When monoclinic BaMnSc₂S₅ (P2₁/m) is calculated with r2SCAN+U+rVV10, the computed direct band gap is 1.50 eV.